Simulation summary

Q: What does HSE06 on r2SCAN geometries give for an O atom (bonded to 3 In and 1 Ga; 2.69 Å from the defect) at an O vacancy (charge 0; the missing O was bonded to 3 In and 1 Ga; nearest metals In at 1.7 Å, In at 2.0 Å, Ga at 2.4 Å, In at 2.7 Å and In at 3.6 Å) in amorphous ternary oxide containing indium and gallium in a mole ratio of 3 to 1 (remark: such values missed their lab check; a learned potential made the glass)?
A: The ¹⁷O QCC (C_Q) is 4.58 MHz.

Task: estimate the GGA-PBEsol result for the band of the Hf-O stretch of OH bonded to two Hf (one mode per cell) at the reacting site before the step O-MoF5* + H2O → O-MoF4(OH)* + HF (earlier: MoF6 binds at O-H and loses F as HF) on hydroxylated monoclinic HfO2(-111), with 2.3 terminal OH and 2.3 bridging OH per nm² (1.3 nm² cell) (remark: other bonds also changed, which the equation doesn't show).
Answer: average length of the stretching bonds 2.081 Å

Task: estimate the DD-RSH-CAM result for iridium at the silicon position in orthorhombic CN4Si2 (Aea2) (remark: the carriers may be the host's own; a charge may not be stable; a further charge may be stable).
Answer: maximum stable charge state, q_max 2 e and lowest stable defect charge state -4 e

Task: estimate the r²SCAN result for an O atom (bonded to 1 In and 2 Ga; 3.95 Å from the defect) at interstitial H (charge +1; as a hydroxyl; nearest metals Ga at 2.3 Å, Zn at 2.3 Å, Ga at 2.4 Å, Ga at 2.5 Å and In at 2.8 Å) in a-In–Ga–Zn–O with cation ratio In:Ga:Zn = 1:4:1 (remark: not checked against measurements; a learned potential made the glass; without the cell's charged background, about 0.2 eV higher per unit of positive charge; with the core hole its sign may differ).
Answer: initial-state O 1s core-level binding energy shift relative to the O average in the defect-free film 0.42 eV and initial-state chemical shift of the O 1s XPS binding energy from the same atom's defect-free value 0.32 eV

Task: estimate the LAK on r2SCAN geometries result for an In atom (neighbours O at 2.05, 2.21 and 2.24 Å; H at 1.85 Å; nearest metal Ga at 3.03 Å; 1.69 Å from the defect) at an O vacancy with one H 2.2 Å away (charge 0; as H on metal; the missing O was bonded to 2 In and 1 Ga; the metals nearest to the vacant site are In at 1.7 Å, Ga at 1.9 Å, In at 2.9 Å, Zn at 3.2 Å and In at 3.4 Å) in a-In–Ga–Zn–O with cation ratio In:Ga:Zn = 3:1:1 (remark: a learned potential made the glass; it may ionize in a larger cell; this form is never the stable one in HSE06).
Answer: Ns↑ − Ns↓ in the atom's PAW sphere 0.038 electrons, α minus β p-electron population in the atom's PAW sphere 0.042 electrons and spin-up minus spin-down d occupation in the atom's PAW sphere 0.012 electrons

Task: estimate the HSE result for wurtzite ZnS with Mg on 50% of the cation sites (stress-free, one quasi-random Zn24Mg24S48 cell) (remark: this method missed its lab check).
Answer: calculated band gap Eg (counting any defect levels) 3.87 eV

Q: What does DD-PBE0 on HSE06 geometries give for a defect pair of a gold substitutional and an interstitial iron atom in Si-I (charge +1, spin 1, about Cs symmetry, nucleus: Si with 4 Si at 2.34 to 2.40 Å and 1 Fe at 2.57 Å, 2.57 Å from the atom with the most spin) (remark: may be spin-contaminated; the isotropic part lacks core polarization)?
A: The ²⁹Si isotropic hyperfine coupling constant is -10.5 MHz and the anisotropic ²⁹Si hyperfine constant b (A∥ = a + 2b) is 2.05 MHz.

Task: estimate the r2SCAN on HSE06 geometries result for Fe on Ga's site next to Mg on Ga's site in β-Ga2O3 (C2/m) (charge -1, spin 5/2, on the Ga site with 6 O at a mean 2.00 Å and the Ga site with 6 O at a mean 2.00 Å, about C1 symmetry, nucleus: Fe with 6 O at 1.89 to 2.17 Å, part of the defect and with the most spin).
Answer: Voronoi atomic spin population ρ 4.185 electrons

Q: What does harmonic transition-state theory on r2SCAN+rVV10//rev-vdW-DF2 give for CH3CH(CH3)OH* dissociation to CH3CH(CH3)O* and H* on Rh(111) with 1.9 preadsorbed methylcyclopentadienyl groups per nm² (lateral cell area: 1.57 nm²) (remark: the same calculation in rev-vdW-DF2 missed its lab check on clean surfaces' barriers; the slab's lower magnetic state isn't used; may be too fast, as any rise to the separated fragments isn't counted)?
A: The log10(kf/s⁻¹) at 200 °C is 7.7, the log10(kf/s⁻¹) at 300 °C is 8.6 and the log10(kf/s⁻¹) at 400 °C is 9.2.

Task: estimate the HSE06 on r2SCAN geometries result for an extra Ge atom in amorphous SiOCN with 11% H (Fermi level at mid-gap) (remark: not checked against measurements; the glass is a bond-switching model; no lower charge was tried).
Answer: equilibrium charge state 0.00 e

Q: What does LDA on r2SCAN+rVV10 geometries give for an orthorhombic (Pca2_1) Hf0.5Zr0.5O2(001) ferroelectric capacitor with Mo(110) electrodes at zero bias (8 cation planes thick, ordered alloy, bcc Mo strained to fit the film, abrupt single-domain model, polarization relative to cubic fluorite, Ta replacing the metal in the top electrode's first plane, P pointing away from the top interface) (remark: the same calculation in HSE06 missed its lab check)?
A: The conduction-band offset from the electrode Fermi level (P away from the interface) is 1.04 eV, the electron SBH at the interface on the head side of the polarization vector is 1.21 eV, the hole barrier Φh at the interface with negative bound polarization charge is 2.95 eV and the hole barrier height for polarization directed toward the interface is 2.78 eV.

Q: What does B3LYP-D4/C-PCM give for the Si-Si bond of the SiGe cluster model Si(OH)3-Si(SiH3)2GeH3 undergoing oxidation by peroxyacetic acid in aqueous solution (3 additional explicit water molecules, 1 M etchant, stepwise oxidation) (remark: this method missed its lab check)?
A: The free energy difference at 25 °C between the two points that fix the ωB97M-V barrier (upper minus lower) is 68.0 kJ mol⁻¹.

Q: What does ωB97M-V/SMD//B3LYP-D4 give for the fifth transition state in the aqueous cleavage of the Si-N bond of Si(NH2)3-NH2 (a cluster model of silicon nitride) by H3PO4 with H3O⁺ (3 further explicit waters, etchant at 1 mol/L, its parts already together, associative path; at this point: Si-N breaks)?
A: The WBI of the Si–N bond to the leaving group is 0.05.

Task: estimate the r²SCAN result for an O atom (bonded to 4 In; 3.54 Å from the defect) at interstitial H (charge -1; as a hydroxyl; nearest metals In at 2.5 Å, In at 2.6 Å, In at 2.6 Å, Ga at 2.7 Å and Zn at 3.0 Å) in a-In–Ga–Zn–O with cation ratio In:Ga:Zn = 5:1:3 (remark: not checked against measurements; a learned potential made the glass; it may ionize in a larger cell; metals trap two of the electrons, and in HSE06 such forms are almost never as stable as charge +1; without the cell's charged background, about 0.2 eV higher per unit of positive charge; with the core hole its sign may differ).
Answer: initial-state O 1s core-level binding energy shift relative to the O average in the defect-free film 0.06 eV and initial-state chemical shift of the O 1s XPS binding energy from the same atom's defect-free value -0.14 eV

Q: What does HSE give for defect complex of C_O and H near the interface of amorphous HfO2 on amorphous InGaZn4O7 (distance from interface 1 into the amorphous InGaZn4O7: 3.7 Å) (remark: one site in one model; this method missed its lab check)?
A: The isotropic C-13 hyperfine parameter of the atom with the largest spin population, charge +4 is 57.4 MHz.

Q: What does HISS give for a Ge dangling bond with three O back-bonds plus an added H atom near the interface between GeO2 and Ge(110) (distance from interface 2 into the amorphous GeO2: 2.0 Å) (remark: one site in one model; a lower structure may be missing; not checked against measurements)?
A: The E_bind of H (isolated-atom reference, positive = stable against loss of the atom), same charge 0 with and without the atom is 3.59 eV, the binding energy relative to an isolated H atom with the Fermi level at the Ge valence band maximum (positive = bound) is 3.59 eV, the energy required to remove H as a free atom with EF at the center of the Ge bandgap is 3.59 eV and the Eb vs. free H atom (EF = EC of Ge, positive if bound) is 3.50 eV.

Task: estimate the transition-state theory on r2SCAN+rVV10 result for the reaction N-H* + N-Al(NH2)2* → (N)2Al(NH2)* + NH3 (condensation; following N-H* + AlMe3 → N-AlMe2* + CH4 and then N-AlMe2* + NH3 → N-AlMe(NH2)* + CH4 and then N-AlMe(NH2)* + NH3 → N-Al(NH2)2* + CH4; the grafted Al is bonded to one N and two NH2 of the surface) on β-Si3N4(0001) with 6.0 NH2 and 6.0 NH per nm² (1.50 nm² cell) (remark: not checked against measurements; the products lie above the transition state).
Answer: decimal log of the per-second rate constant for surmounting the reaction barrier at 100 °C 6.1, decimal log of the per-second rate constant for surmounting the reaction barrier at 200 °C 7.5, decimal log of the per-second rate constant for surmounting the reaction barrier at 300 °C 8.5 and decimal log of the per-second rate constant for surmounting the reaction barrier at 400 °C 9.2

Task: estimate the optB88-vdW//rev-vdW-DF2 result for the reaction Ni(PF3)3* → Ni(PF3)2* + PF3* on Ni/Si-terminated NiSi(010) (axes b < a < c) (remark: this method puts whole depositions too far uphill; the surface itself rearranges).
Answer: ΔE_rxn (species adsorbed separately) -0.56 eV

Task: estimate the LC-ωPBE-D3(BJ)/SMD//B3LYP-D4 result for the aqueous cleavage of the Ti-N bond of Ti(OH)3-NHTi(OH)3 (a cluster model of the oxidised surface of a nitride of Ti) by H2SO4 (3 further explicit waters, etchant at 1 mol/L, its parts already together, a path on which the metal first binds the new group) (remark: this method missed its lab check; includes the metal's uptake of water; the metal may hold too few waters; forms with a further bridge, which can be much lower, were left out).
Answer: Gibbs free energy of the reactant complex relative to the separated reactants at 25 °C -85.3 kJ mol⁻¹, ΔG_TS1 relative to the sum of the isolated reactants (Ti–O bond making, T = 25 °C) -68.6 kJ mol⁻¹, free energy of the second transition state (formation of the Ti–O bond) relative to the isolated reactants at 25 °C -77.6 kJ mol⁻¹ and Gibbs free energy of TS3 (Ti-N bond cleavage) relative to the separated reactants at 25 °C -57.2 kJ mol⁻¹

Task: estimate the GGA-PBEsol result for the band of the O-H stretch of weakly hydrogen-bonded OH bonded to Si (the lower in wavenumber of 2 such; one mode per cell) at the reacting site before the step O-H* + Hf(MeCp)2Me(OMe) → O-Hf(MeCp)2Me* + MeOH on hydroxylated (101) face of α-cristobalite SiO2 with 4.9 OH nm⁻² present as single silanols (A_cell = 1.6 nm²) (remark: not checked against measurements).
Answer: absolute IR intensity A per cell (E-field perpendicular to the surface) 13 km/mol

Task: estimate the HSE06 (relaxed in HSE06) result for H_i defect in amorphous In-W-Zn oxide, cation ratio In:W:Zn = 3:1:2 (remark: a learned potential made the glass; not checked against measurements; the RPA puts such levels lower in energy; single trapped electrons weren't searched, and may be lower in hybrids).
Answer: site-to-site standard deviation of the +1/-1 thermodynamic transition level 0.24 eV, σ[ε(+1/-1)] over sites, any downhill hops included for each charge state 0.25 eV and site-to-site standard deviation of the charge transition level ε(+1/-1) with the -1 state restricted to the hydride 0.23 eV

Q: What does optB86b-vdW give for the 2D heterojunction of monolayer WS2 and polar α-In2Se3-structured monolayer Ga2S3 (√3×√3 polar layer rotated 30° and strained to the 2×2 WS2 lattice, octahedrally coordinated side toward the overlayer, polarization away from it) (remark: not checked against measurements; this method probably binds layers somewhat too strongly)?
A: The interlayer binding energy is 18.95 meV/Å^2.

Q: What does r2SCAN-D4//ωB97X-D3(BJ) give for the prereaction complex for the ligand exchange ZrH3Cl(g) + AlH3(g) → ZrH4(g) + AlH2Cl(g) (spin singlet) (remark: not checked against measurements)?
A: The enthalpy at 298 K with respect to the infinitely separated reactants is -200.7 kJ mol⁻¹.

Q: What does GGA-PBEsol give for Ru at the coincidence interface of Ir(111) with Al-terminated α-Al2O3(0001) (one solute atom per 0.77 nm², matched at 3:1 surface cells, rotated by 30°, Al2O3 strained by -1.1% and -1.1%) (remark: the same calculation in r2SCAN missed its lab check; an idealized interface, with no sites tried inside the Al2O3; the cell's two interfaces act on each other across the thin layer)?
A: The solute-induced change in the work of separation per solute atom in the Rice-Wang model, solute on the Ir side after fracture (negative = embrittling) is 0.03 eV.

Q: What does HISS give for manganese at the boron position in c-BN (total magnetic moment 4 μB for q = 0 and 5 μB for q = -1) (remark: the carrier changes its orbital on the way; such barriers missed their lab check, and real ones can be far lower)?
A: The activation barrier for capture of a hole at charge -1, Marcus model is 2.48 eV.

Task: estimate the LAK with a full core hole on r2SCAN geometries result for an O atom (neighbours In at 2.13 Å (which has 6 O), In at 2.27 Å (6 O), In at 2.28 Å (6 O), In at 2.35 Å (6 O)) in a-In–Ga–Zn–O with cation ratio In:Ga:Zn = 4:1:1 (undefected host, quenched structure no. 5, broadening width 1 eV, energies corrected to reproduce the experimental peak in ZnO) (remark: such values missed their lab check; a learned potential made the glass).
Answer: E_onset (O K-edge, σ = 0.25 Mb) 531.21 eV, E_centroid (O K-edge XAS, 528–548 eV) 537.84 eV, O K-edge XANES peak energy (peak 1 of 2) 532.8 eV and position of the 2nd of 2 oxygen K-edge absorption peaks 539.2 eV

Q: What does RPBE on r2SCAN geometries give for substitutional Ga on the Zr site in amorphous Ru50Zr50 (sample mean, one value per site) (remark: the same calculation in r2SCAN missed its lab check; a learned potential made the glass; only 1 site gave a value; sites were chosen for an easy hop of the host's atom)?
A: The vacancy-hop activation energy relative to Zr self-diffusion (migration barrier difference minus binding energy) is -0.16 eV.

Q: What does harmonic transition-state theory on rev-vdW-DF2 give for the reaction NiCl* → Ni* + Cl* on Ni-terminated δ-Ni2Si(100) (axes b < a < c) precovered with 15.3 Si per nm² (lateral cell area: 1.05 nm²) (remark: this method missed its lab check on clean surfaces' barriers; the barrier may be far too high, as the path may not begin at the reactant's lowest pose)?
A: The 300 °C reverse rate constant per site at unit coverages, log10(k/s⁻¹) is 5.0.

Q: What does binary-encounter-Bethe (BEB) theory on G0W0 levels//ωB97X-D3(BJ) give for gaseous Nb(OEt)2 (name: diethoxoniobium) (remark: not checked against measurements)?
A: The total electron impact ionisation cross-section at 8 eV is 0.458 Å², the total electron impact ionisation cross-section at 10 eV is 1.34 Å², the total electron impact ionisation cross-section at 12 eV is 2.55 Å², the total electron impact ionisation cross-section at 15 eV is 4.89 Å², the total electron impact ionisation cross-section at 20 eV is 9.48 Å² and the total electron impact ionisation cross-section at 30 eV is 15.8 Å².

Task: estimate the DD-r2SCAN result for a defect pair of a silicon antisite on the carbon site and a vacancy on the carbon sublattice in 4H-CSi (lowest-energy configuration for each charge state) (remark: not checked against measurements).
Answer: (2+/+) charge transition level above the VBM 1.34 eV, pressure coefficient of ε(+2/+1) − EV -7 meV/GPa and d(EC − ET)/dp, +2/+1 level 10 meV/GPa

Q: What does HSE give for substitutional carbon (C_Hf) near the interface in an amorphous HfO2-on-SiO2 stack, both layers amorphous (0.1 Å deep in the a-SiO2 layer measured from interface 2, bonded to 7 O) (remark: one site in one model; a metastable level; includes a wider rearrangement of the stack; not converged with the cell's size; this method missed its lab check; includes rebonding)?
A: The energy of the vertical -3 → -2 charge transition level measured from the valence band edge of amorphous HfO2 is 2.67 eV, the E_rel (q: -3 → -2, after the vertical transition) is 2.62 eV and the mass-weighted atomic displacement on charge capture or emission, ΔQ (-2/-3) is 30.5 amu^½ Å.

Task: estimate the r2SCAN on PBEsol geometries result for Ti24W36N40 (amorphous) (amorphized by a melt-quench cycle) (remark: its elements have begun to separate, so it may depend on the cell's size; a learned potential made the glass).
Answer: electronic density of states at the Fermi energy 0.41 states/(eV atom)